Calculations on Si–Sn bond oxidation in SiF3-SnH3 (SiGeSn model cluster) by aqueous HO2⁻ (3 further explicit waters, etchant at 1 mol/L, multistep oxidation) with r²SCAN-D4/SMD//B3LYP-D4 (remark: this method missed its lab check) yield a Gibbs energy of the seventh transition state relative to the separated reactants (Sn-O forms, Si-Sn breaks, O-O breaks and 3 H transfers, 25 °C) of -58.2 kJ/mol.